crystal, case, functional, remark, lattice thermal conductivity at room temperature with defect scattering from force-constant changes only [W/(m K)]
4H-SiC, "In_Si center, 4H polytype, Si(h) site, q = -1, no phonon-carrier scattering, defect concentration 1×10²⁰ cm⁻³, directionally averaged", PBEsol (partly with r²SCAN force constants) + T-matrix and Boltzmann transport, "the same calculation in r2SCAN missed its lab check on dopants that give free carriers; the defect's scattering is probably a little low; from a small supercell, whose images affect the defect strongly", 316